Relaxed structures from a DFT study of an As vacancy near the interface of Al2O3 on In0.5Ga0.5As(110)

They can include metastable forms and reference structures, such as a clean host or a free molecule. Learned potentials proposed many of the starting structures, and made any amorphous part.

A periodic cell (Al60As53Ga30H4In24O90, charge +2, net moment 1 μB), relaxed in r2SCAN:
261
Lattice="11.849 0 0 0 12.4576 0 0.4713 -0.3127 30.4117" pbc="T T T"
As 1.671 4.083 0.14
As 1.691 8.162 0.198
As 7.371 8.252 0.181
As 1.651 12.361 0.315
As 7.855 4.138 0.43
Ga 3.146 6.098 0.473
Ga 9.109 1.895 0.624
Ga 8.919 6.456 0.661
Ga 8.941 10.036 0.714
Ga 2.781 2.03 0.801
Ga 2.784 10.239 0.785
As 7.757 12.276 0.792
H 8.558 12.298 2.079
In 0.255 4.079 2.346
In 0.31 8.17 2.42
In 6.163 4.103 2.479
In 6.09 8.155 2.462
In 0.201 12.294 2.493
As 10.523 1.981 2.624
As 4.49 2.065 2.563
As 4.472 6.106 2.579
As 10.471 6.158 2.552
As 4.441 10.204 2.608
As 10.471 10.19 2.624
In 5.877 12.343 2.672
Ga 9.051 1.928 4.637
Ga 3.107 1.975 4.623
As 1.724 4.04 4.572
As 7.709 4.025 4.611
Ga 3.164 6.061 4.644
Ga 9.079 6.101 4.62
As 1.785 8.14 4.607
As 7.668 8.159 4.584
Ga 9.034 10.222 4.632
As 1.769 12.324 4.619
As 7.647 12.318 4.645
Ga 3.11 10.225 4.686
As 4.491 1.936 6.674
As 10.407 1.921 6.726
In 0.156 3.999 6.67
In 6.119 3.991 6.698
As 4.508 6.058 6.716
As 10.407 6.079 6.716
In 0.168 8.141 6.655
In 6.1 8.132 6.682
As 4.506 10.224 6.734
As 10.415 10.226 6.678
In 0.165 12.301 6.682
In 6.09 12.309 6.736
Ga 3.094 1.914 8.699
As 1.775 8.11 8.736
Ga 9.062 10.187 8.735
Ga 9.059 1.896 8.815
As 1.728 3.986 8.786
As 7.697 3.969 8.809
Ga 3.136 6.028 8.758
Ga 9.066 6.038 8.802
As 7.695 8.117 8.774
Ga 3.127 10.192 8.783
As 1.755 12.28 8.771
As 7.706 12.274 8.794
As 4.486 1.889 10.727
As 4.51 6.012 10.819
In 0.199 8.062 10.814
As 10.46 10.146 10.766
As 4.514 10.169 10.848
In 6.069 12.279 10.831
In 11.999 12.27 10.842
As 10.427 1.913 10.914
In 6.106 3.935 10.891
In 0.203 3.964 10.937
As 10.4 6.015 10.907
In 6.104 8.082 10.856
Ga 3.14 1.88 12.759
Ga 9.045 10.132 12.763
As 7.82 12.26 12.79
Ga 3.159 5.93 12.864
As 1.779 8.027 12.902
Ga 3.133 10.115 12.889
As 1.811 12.219 12.896
Ga 9.002 5.937 12.975
As 7.668 8.069 12.964
Ga 9.168 1.938 13.068
As 1.755 3.901 13.068
As 7.604 3.905 13.066
As 4.782 1.818 14.665
In 11.767 8.025 14.755
As 10.339 10.178 14.803
In 11.969 12.218 14.896
As 10.414 5.819 15
As 4.377 6.053 15.029
In 6.545 12.29 14.999
As 10.731 2.021 15.144
In 6.075 8.088 15.08
As 4.373 10.202 15.062
In 6.101 4.03 15.287
In 0.661 4.149 15.588
Ga 3.587 0.182 15.827
Ga 2.38 6.181 16.589
Ga 2.586 9.637 16.789
Ga 8.979 10.118 16.849
As 1.737 11.949 17.047
Ga 9.423 1.345 17.114
As 8.036 3.638 17.132
Ga 9.077 5.918 17.082
As 0.878 7.999 17.107
As 7.621 7.963 17.209
As 7.652 12.144 17.329
H 3.5 9.25 18.098
O 3.354 6.513 18.227
O 10.323 10.174 18.275
H 7.236 3.664 18.418
O 11.811 3.258 18.674
O 10.523 0.787 18.822
O 9.938 5.64 18.917
O 3.655 1.259 19.212
O 5.01 4.093 19.157
Al 10.919 11.567 19.22
Al 3.774 7.955 19.294
Al 2.278 0.192 19.367
Al 3.828 5.33 19.399
Al 11.298 4.672 19.471
O 5.208 9.08 19.536
Al 7.03 8.54 19.634
Al 9.736 9.243 19.705
O 8.037 9.985 19.656
O 0.731 11.272 19.701
Al 11.352 2.04 19.895
O 8.769 7.79 19.878
Al 4.035 2.717 20.031
O 6.222 11.614 20.115
O 2.746 4.151 20.154
O 2.2 8.37 20.248
O 3.184 11.16 20.173
O 1.181 1.344 20.31
Al 8.927 6.158 20.298
O 4.521 6.661 20.346
Al 4.851 10.596 20.388
Al 6.233 4.107 20.457
O 7.299 5.503 20.516
O 0.621 5.723 20.451
Al 1.79 10.111 20.467
O 5.951 2.406 20.596
O 11.261 8.655 20.643
O 10.044 10.903 20.741
Al 6.21 0.735 20.797
O 10.572 3.678 20.797
Al 8.02 11.27 20.797
Al 0.735 7.466 20.898
O 7.983 0.6 21.08
O 6.704 8.043 21.402
Al 1.703 4.646 21.49
O 10.672 1.236 21.594
Al 5.836 6.472 21.552
Al 1.877 1.846 21.827
O 3.524 2.36 21.776
O 5.371 4.678 21.896
O 9.744 6.058 21.918
Al 11.146 10.063 21.965
O 5.099 0.455 22.086
O 1.157 10.027 22.121
O 4.957 10.206 22.146
Al 9.005 1.491 22.161
Al 10.025 4.31 22.334
O 7.74 10.56 22.424
O 1.048 3.265 22.455
Al 6.457 9.314 22.596
O 8.631 3.192 22.657
O 2.595 5.509 22.718
O 0.524 7.154 22.699
Al 11.452 0.509 23.006
O 1.408 0.57 22.981
Al 4.783 2.039 23.039
Al 10.587 7.257 23.029
O 5.096 6.746 23.119
O 10.386 8.985 23.165
O 11.02 11.335 23.294
Al 4.702 11.642 23.255
Al 4.314 5.132 23.361
O 8.908 0.529 23.671
O 11.064 4.476 23.732
Al 1.917 9.743 23.697
O 2.834 8.26 23.84
O 6.387 1.991 23.927
Al 1.927 6.695 23.914
Al 7.915 11.495 23.985
Al 7.512 3.33 24.15
O 4.282 3.519 24.082
O 3.174 10.951 24.138
O 4.054 0.811 24.222
O 6.13 8.788 24.219
O 6.198 11.732 24.191
O 11.145 1.651 24.315
Al 0.416 3.087 24.275
Al 4.482 7.755 24.41
Al 2.307 0.666 24.515
O 10.1 6.816 24.65
Al 10.681 10.133 24.6
O 6.859 4.807 24.671
O 2.027 2.348 24.941
O 3.583 6.111 24.914
O 0.66 9.77 24.906
O 8.838 10.367 24.968
Al 9.492 1.355 25.189
Al 5.92 0.693 25.302
Al 11.195 5.417 25.274
O 8.771 2.974 25.36
O 0.878 6.462 25.392
Al 3.679 2.87 25.592
O 12.045 3.91 25.85
O 7.672 0.482 25.939
Al 6.518 8.562 25.935
Al 3.291 11.087 25.967
O 2.043 -0.116 26.058
O 7.489 7.066 26.099
O 4.774 8.269 26.14
Al 9.236 7.1 26.179
Al 6.812 5.368 26.308
O 4.891 11.544 26.331
O 4.983 1.876 26.382
O 10.743 10.372 26.388
Al 3.756 5.685 26.647
O 2.966 4.064 26.745
O 10.068 1.456 26.848
O 10.163 5.711 26.772
O 2.485 9.782 26.833
Al 0.624 10.005 26.769
Al 8.95 10.162 26.792
O 7.101 9.88 26.948
O 5.341 5.521 27.107
Al 1.156 6.872 27.146
Al 8.95 3.103 27.15
Al 1.293 3.727 27.229
O 9.414 8.434 27.307
O 2.869 7.029 27.444
O 7.699 4.361 27.5
Al 3.695 8.637 27.533
O 12.129 8.331 27.592
Al 7.885 0.383 27.706
Al 5.718 10.796 27.715
Al 1.741 0.387 27.817
O 0.921 2.036 27.803
O 0.72 5.318 27.951
O 0.479 11.526 27.96
O 9.048 11.523 27.991
Al 4.934 1.281 28.118
Al 11.061 1.902 28.21
O 6.252 -0.062 28.314
O 3.356 0.646 28.313
O 8.014 2.03 28.255
O 10.376 3.549 28.301
Al 10.834 5.251 28.347
O 4.691 9.65 28.516
Al 10.642 8.298 28.622
Al 10.703 11.526 28.775
Al 6.94 3.359 28.869
O 5.416 2.623 29.084
O 10.508 6.646 29.361
O 10.693 0.763 29.492
O 10.578 9.857 29.494
H 4.691 5.817 29.748

A periodic cell (Al60As53Ga30H4In24O90, charge +2, net moment 1 μB), relaxed in r2SCAN:
261
Lattice="11.849 0 0 0 12.4576 0 0.4713 -0.3127 30.4117" pbc="T T T"
As 1.719 4.104 0.15
As 1.716 8.187 0.211
As 7.384 8.257 0.209
As 1.702 12.407 0.3
As 7.839 4.127 0.419
Ga 3.182 6.13 0.491
Ga 9.109 1.889 0.633
Ga 8.92 6.444 0.667
Ga 8.963 10.026 0.747
Ga 2.848 2.07 0.833
Ga 2.813 10.27 0.775
As 7.77 12.27 0.821
H 8.591 12.299 2.095
In 0.308 4.096 2.364
In 0.35 8.19 2.443
In 6.199 4.13 2.51
As 10.51 6.172 2.533
In 6.122 8.186 2.495
In 0.259 12.331 2.487
As 10.558 2.005 2.614
As 4.534 2.091 2.622
As 4.508 6.135 2.599
As 4.474 10.238 2.598
As 10.523 10.224 2.635
In 5.922 12.367 2.727
Ga 9.113 1.971 4.647
As 1.779 4.075 4.599
As 7.768 4.067 4.623
Ga 9.145 6.137 4.606
As 1.827 8.181 4.64
As 7.742 8.201 4.585
As 1.819 12.366 4.626
Ga 3.164 2.01 4.693
Ga 3.212 6.102 4.67
Ga 3.158 10.265 4.677
Ga 9.107 10.266 4.659
As 7.71 12.36 4.685
As 4.567 1.986 6.75
As 10.477 1.974 6.732
In 0.248 4.035 6.728
In 6.187 4.042 6.72
As 4.576 6.115 6.726
As 10.502 6.126 6.679
In 0.249 8.201 6.726
In 6.175 8.185 6.679
As 4.582 10.276 6.701
As 10.491 10.287 6.714
In 0.247 12.363 6.709
In 6.17 12.361 6.793
Ga 9.143 6.098 8.726
Ga 3.223 10.26 8.748
Ga 3.235 1.969 8.836
Ga 9.16 1.96 8.833
As 1.845 4.033 8.831
As 7.776 4.029 8.821
Ga 3.221 6.089 8.78
As 1.857 8.182 8.819
As 7.779 8.181 8.766
Ga 9.139 10.262 8.772
As 1.869 12.351 8.774
As 7.781 12.35 8.857
As 4.581 6.067 10.841
As 10.61 6.061 10.756
In 6.139 8.165 10.812
As 4.598 10.273 10.796
As 10.559 10.271 10.797
In 0.315 -0.107 10.875
As 4.57 1.935 10.949
As 10.584 1.99 10.883
In 6.187 3.988 10.916
In 0.294 8.195 10.94
In 6.222 -0.109 10.967
In 0.412 3.988 11.051
Ga 8.904 6.081 12.441
Ga 3.15 5.962 12.849
Ga 3.24 10.216 12.846
Ga 9.214 10.241 12.831
As 7.808 8.181 12.876
As 1.904 12.302 12.948
As 7.947 -0.06 12.97
Ga 3.193 2.023 13.036
Ga 9.338 1.995 13.016
As 7.816 4.007 13.055
As 1.872 8.108 13.054
As 1.735 4.007 13.309
As 4.889 10.346 14.645
As 4.674 6.04 14.835
As 10.488 10.036 14.911
In 11.997 12.186 14.892
In 6.256 8.141 14.99
In 6.422 -0.039 15.082
As 4.621 1.91 15.111
As 10.754 2.007 15.138
In 6.246 3.919 15.23
In 0.421 8.137 15.312
Ga 3.266 7.04 16.449
In 0.755 3.606 16.478
Ga 3.675 10.774 16.661
As 1.833 -0.128 16.846
As 11.626 6.055 16.813
Ga 8.975 10.093 16.844
Ga 2.892 2.01 16.905
Ga 9.4 1.301 17.063
As 8.131 3.637 17.091
Ga 9.255 5.865 17.247
As 7.696 7.886 17.166
As 2.175 8.987 17.202
As 7.678 12.118 17.336
H 4.676 11.13 17.82
O 3.281 6.429 18.213
H 7.28 3.757 18.347
O 10.289 10.097 18.29
O 11.718 3.253 18.599
O 10.5 0.768 18.821
O 3.374 1.477 18.864
O 4.892 4.074 19.131
Al 2.084 0.155 19.241
O 9.68 5.424 19.155
Al 10.843 11.531 19.195
Al 3.581 7.893 19.322
Al 11.264 4.723 19.427
Al 3.686 5.27 19.411
O 5.01 9.016 19.418
Al 6.924 8.478 19.561
O 7.939 9.918 19.609
Al 9.649 9.181 19.702
O 0.658 11.272 19.671
Al 11.296 2.024 19.896
O 8.673 7.739 19.936
Al 3.928 2.7 19.987
O 3.091 11.227 20.124
O 6.16 11.585 20.073
O 2.621 4.092 20.176
Al 4.752 10.585 20.24
O 1.118 1.339 20.284
O 2.113 8.352 20.345
Al 6.111 4.049 20.43
Al 8.756 6.126 20.442
O 4.319 6.605 20.388
Al 1.72 10.119 20.446
O 5.855 2.33 20.452
O 0.56 5.72 20.494
O 7.119 5.485 20.578
O 11.175 8.609 20.651
O 9.95 10.853 20.721
Al 7.955 11.212 20.743
Al 6.202 0.694 20.781
O 10.73 3.614 20.821
Al 0.658 7.451 20.963
O 7.95 0.545 21.06
O 6.522 8.008 21.317
Al 1.591 4.6 21.524
Al 5.689 6.412 21.522
O 10.624 1.173 21.598
O 3.469 2.208 21.684
Al 1.803 1.777 21.822
O 5.2 4.569 21.86
O 9.65 5.977 21.995
Al 11.056 10.016 21.956
O 4.86 10.198 22.041
O 5.102 0.43 22.07
O 1.073 10.018 22.104
Al 8.963 1.419 22.159
Al 10.04 4.229 22.323
O 7.658 10.49 22.371
O 1.039 3.193 22.515
Al 6.332 9.282 22.519
O 8.614 3.135 22.619
O 2.499 5.466 22.735
O 0.439 7.123 22.747
Al 11.391 0.45 23.016
O 1.344 0.501 22.975
Al 4.721 1.989 23.014
O 5.043 6.651 23.127
Al 10.505 7.204 23.065
O 10.302 8.932 23.163
Al 4.648 11.601 23.205
O 10.934 11.281 23.288
Al 4.21 5.063 23.353
O 8.837 0.463 23.662
O 11.038 4.419 23.747
Al 1.855 9.699 23.67
O 2.771 8.21 23.821
O 6.334 1.959 23.897
Al 1.853 6.653 23.936
Al 7.859 11.408 23.931
Al 7.478 3.283 24.125
O 4.181 3.444 24.054
O 3.125 10.895 24.111
O 3.994 0.752 24.178
O 6.037 8.753 24.156
O 6.149 11.68 24.157
O 11.08 1.587 24.326
Al 12.217 3.015 24.307
Al 4.415 7.694 24.39
Al 2.254 0.591 24.505
O 6.814 4.753 24.646
Al 10.622 10.076 24.594
O 10.053 6.768 24.686
O 3.509 6.059 24.912
O 0.603 9.72 24.888
O 1.968 2.263 24.971
O 8.777 10.311 24.954
Al 9.409 1.282 25.194
Al 5.882 0.639 25.276
O 8.725 2.923 25.345
Al 11.146 5.361 25.294
O 0.823 6.411 25.419
Al 3.617 2.804 25.589
O 7.627 0.453 25.935
O 11.995 3.853 25.873
Al 6.465 8.527 25.876
Al 3.249 11.023 25.944
O 1.984 -0.197 26.041
O 7.434 7.027 26.067
O 4.728 8.216 26.113
Al 9.179 7.049 26.204
Al 6.762 5.321 26.28
O 4.851 11.494 26.298
O 4.944 1.825 26.351
O 10.689 10.32 26.378
Al 3.702 5.631 26.641
O 2.917 4.008 26.741
O 10.008 1.405 26.847
O 10.105 5.654 26.791
O 2.441 9.72 26.811
Al 0.578 9.958 26.756
Al 8.895 10.114 26.783
O 7.047 9.832 26.912
Al 8.905 3.06 27.14
O 5.292 5.464 27.082
Al 1.25 3.677 27.248
Al 1.11 6.825 27.167
O 9.359 8.39 27.321
O 2.828 6.977 27.448
O 7.649 4.318 27.482
Al 3.656 8.584 27.518
O 12.082 8.29 27.595
Al 7.844 0.345 27.703
Al 5.675 10.752 27.686
Al 1.697 0.332 27.805
O 0.878 1.984 27.811
O 0.675 5.269 27.968
O 0.434 11.474 27.955
O 8.999 11.474 27.985
Al 4.897 1.237 28.093
O 3.322 0.595 28.25
Al 11.014 1.851 28.2
O 6.208 -0.108 28.293
O 7.969 1.993 28.257
O 10.331 3.497 28.3
Al 10.788 5.2 28.36
O 4.65 9.609 28.49
Al 10.597 8.264 28.627
Al 10.658 11.484 28.77
Al 6.897 3.323 28.864
O 5.374 2.575 29.072
O 10.481 6.609 29.363
O 10.658 0.717 29.486
O 10.552 9.823 29.497
H 4.735 5.853 29.771

A periodic cell (Al60As53Ga30H4In24O90, charge +3), relaxed in r2SCAN:
261
Lattice="11.849 0 0 0 12.4576 0 0.4713 -0.3127 30.4117" pbc="T T T"
As 1.679 4.132 0.115
As 1.648 8.223 0.156
As 7.35 8.263 0.181
As 1.658 12.446 0.283
As 7.828 4.144 0.429
Ga 3.119 6.189 0.465
Ga 9.074 1.906 0.641
Ga 8.888 6.464 0.676
Ga 8.921 10.034 0.737
Ga 2.796 2.106 0.829
Ga 2.759 10.295 0.753
As 7.731 12.285 0.789
H 8.544 12.301 2.068
In 0.242 4.115 2.32
In 0.294 8.206 2.401
In 6.138 4.15 2.486
As 10.462 6.185 2.547
In 6.062 8.197 2.46
In 0.186 12.342 2.457
As 10.512 2.017 2.612
As 4.482 2.103 2.605
As 4.455 6.143 2.568
As 4.418 10.244 2.568
As 10.47 10.226 2.624
In 5.857 12.379 2.67
Ga 9.035 1.984 4.62
As 1.725 4.085 4.551
As 7.704 4.071 4.604
Ga 3.151 6.119 4.633
Ga 9.069 6.151 4.613
As 1.776 8.184 4.583
As 7.673 8.206 4.562
Ga 3.095 10.275 4.643
Ga 9.027 10.281 4.628
As 1.763 12.367 4.586
As 7.641 12.367 4.634
Ga 3.091 2.022 4.658
In 0.151 4.045 6.633
In 0.152 8.193 6.62
In 6.1 8.183 6.647
In 0.164 12.357 6.643
As 4.493 1.981 6.723
As 10.411 1.966 6.7
In 6.111 4.043 6.682
As 4.508 6.106 6.705
As 10.414 6.119 6.707
As 4.512 10.268 6.673
As 10.418 10.279 6.678
In 6.088 12.36 6.721
As 1.759 4.035 8.749
Ga 3.126 6.108 8.728
As 1.766 8.179 8.708
As 7.715 8.175 8.741
Ga 3.129 10.252 8.694
Ga 9.065 10.261 8.725
As 1.777 12.339 8.731
Ga 3.121 1.967 8.767
Ga 9.067 1.96 8.768
As 7.705 4.025 8.795
Ga 9.065 6.101 8.773
As 7.713 12.342 8.783
As 4.541 10.225 10.727
In 0.197 4.013 10.836
As 4.516 6.074 10.799
In 6.121 8.142 10.796
In 0.188 8.159 10.776
As 10.446 10.24 10.787
In 0.183 12.328 10.786
In 6.084 12.332 10.809
As 4.502 1.951 10.869
As 10.437 1.951 10.876
In 6.12 4.011 10.869
As 10.444 6.082 10.885
Ga 3.185 6.092 12.837
Ga 3.237 10.194 12.768
Ga 9.033 10.247 12.78
As 7.694 -0.132 12.881
Ga 3.172 1.875 12.935
Ga 9.041 1.927 12.912
Ga 9.087 6.093 12.947
As 1.822 8.148 12.852
As 7.71 8.144 12.91
As 1.847 12.252 12.853
As 1.852 3.983 12.973
As 7.7 4.029 13.016
In 11.834 3.98 14.748
As 10.33 10.199 14.839
As 4.62 10.254 14.789
In 11.981 12.212 14.775
As 4.546 6.026 14.941
In 12.047 8.27 14.874
As 10.459 1.826 15.027
As 4.674 1.913 15.027
In 6.158 8.141 15.008
As 10.483 6.138 15.112
In 6.329 12.251 15.088
In 6.277 3.962 15.231
Ga 3.046 7 16.521
Ga 3.147 10.332 16.703
As 1.653 -0.171 16.936
Ga 8.962 10.131 16.88
Ga 3.413 1.349 16.955
As 1.432 8.575 17.132
Ga 9.354 1.328 17.19
As 8.13 3.652 17.163
Ga 9.106 5.945 17.166
As 7.609 7.955 17.221
As 7.613 12.131 17.361
H 4.141 10.458 17.909
O 3.545 6.626 18.308
O 10.319 10.135 18.293
H 7.283 3.723 18.416
O 11.845 3.245 18.725
O 10.515 0.774 18.843
O 3.52 1.395 18.885
O 9.976 5.648 18.967
O 5.039 4.088 19.139
Al 10.896 11.542 19.224
Al 2.109 0.121 19.328
Al 3.87 5.316 19.415
Al 11.318 4.653 19.518
Al 3.817 7.875 19.588
O 5.128 9.048 19.566
Al 7.027 8.494 19.659
Al 9.731 9.206 19.725
O 8.021 9.942 19.672
O 0.714 11.254 19.717
Al 11.344 2.028 19.927
O 8.763 7.754 19.921
Al 4.04 2.71 19.99
O 2.772 4.137 20.132
O 6.219 11.597 20.106
O 3.146 11.236 20.195
O 1.191 1.326 20.314
O 2.237 8.369 20.335
Al 8.944 6.125 20.351
Al 4.819 10.62 20.367
O 5.915 2.319 20.455
Al 6.257 4.033 20.465
O 0.66 5.712 20.465
O 4.508 6.549 20.519
Al 1.784 10.117 20.512
O 7.316 5.446 20.557
O 11.284 8.631 20.638
Al 6.26 0.693 20.841
O 10.569 3.659 20.827
O 10.035 10.864 20.75
Al 8.034 11.228 20.811
Al 0.741 7.446 20.965
O 8.011 0.564 21.095
O 6.668 7.999 21.411
Al 1.734 4.614 21.501
O 10.685 1.207 21.609
Al 5.905 6.371 21.639
O 3.527 2.244 21.679
Al 1.863 1.796 21.852
O 5.418 4.554 21.936
O 9.75 6.019 21.962
Al 11.138 10.024 21.987
O 5.109 0.415 22.082
O 1.151 9.993 22.15
O 4.925 10.187 22.119
Al 9.019 1.457 22.191
Al 10.026 4.269 22.38
O 7.724 10.522 22.426
O 1.074 3.237 22.462
Al 6.424 9.294 22.598
O 8.62 3.154 22.667
O 2.628 5.474 22.722
O 0.528 7.109 22.737
O 1.388 0.519 22.989
Al 11.435 0.464 23.038
Al 4.754 1.979 23.047
Al 10.593 7.209 23.082
O 5.163 6.646 23.194
O 10.375 8.934 23.163
O 11.005 11.288 23.305
Al 4.676 11.604 23.266
Al 4.337 5.061 23.41
O 8.913 0.482 23.679
Al 1.92 9.68 23.732
O 11.075 4.43 23.766
O 2.85 8.197 23.835
O 6.366 1.937 23.912
Al 1.944 6.631 23.952
Al 7.909 11.452 24.005
O 4.221 3.434 24.067
O 4.014 0.745 24.192
Al 7.482 3.277 24.166
O 6.097 8.765 24.217
O 3.167 10.892 24.162
O 6.19 11.69 24.175
O 11.129 1.616 24.332
Al 0.413 3.041 24.324
Al 4.488 7.694 24.436
Al 2.275 0.599 24.538
Al 10.67 10.078 24.613
O 6.794 4.743 24.677
O 10.101 6.771 24.689
O 2.009 2.285 24.949
O 3.574 6.046 24.934
O 0.644 9.698 24.913
O 8.825 10.307 24.968
Al 9.467 1.311 25.215
Al 5.909 0.622 25.323
Al 11.201 5.37 25.322
O 8.75 2.935 25.366
O 0.88 6.416 25.416
Al 3.649 2.816 25.613
O 7.678 0.429 25.93
O 12.05 3.863 25.894
Al 6.513 8.527 25.937
Al 3.286 11.056 26.004
O 2.008 -0.177 26.076
O 7.48 7.024 26.084
Al 9.227 7.056 26.217
O 4.776 8.211 26.157
Al 6.795 5.33 26.313
O 4.905 11.514 26.307
O 4.977 1.832 26.363
O 10.732 10.336 26.384
Al 3.74 5.633 26.68
O 2.949 4.012 26.764
O 10.149 5.662 26.801
O 2.479 9.733 26.838
Al 0.611 9.967 26.786
Al 8.946 10.123 26.803
O 10.051 1.428 26.864
O 7.095 9.848 26.943
O 5.33 5.469 27.12
Al 8.947 3.08 27.164
Al 1.145 6.843 27.177
Al 1.284 3.689 27.303
O 9.401 8.399 27.328
O 7.696 4.339 27.498
O 2.861 6.988 27.455
O 12.106 8.299 27.597
Al 3.69 8.594 27.553
Al 7.894 0.356 27.712
Al 5.722 10.77 27.711
O 0.913 1.984 27.833
Al 1.726 0.326 27.881
O 0.701 5.296 27.977
O 0.458 11.468 27.98
O 9.045 11.488 27.992
Al 4.936 1.248 28.114
O 3.377 0.566 28.248
Al 11.051 1.861 28.232
O 7.991 2.009 28.249
O 6.255 -0.088 28.299
O 10.371 3.512 28.319
Al 10.818 5.218 28.387
O 4.685 9.636 28.504
Al 10.631 8.272 28.65
Al 10.688 11.494 28.807
Al 6.922 3.343 28.872
O 5.396 2.602 29.069
O 10.491 6.622 29.38
O 10.671 0.728 29.507
O 10.561 9.829 29.514
H 4.678 5.89 29.748
